DFT results

Ti6PdPt intermetallic (Pm-3, No. 200), +2.25% biaxial strain in the (110) plane, other dimensions held | PBEsol | frequency of the lowest Γ-point optical mode (negative values denote imaginary frequencies) 116.1 cm^-1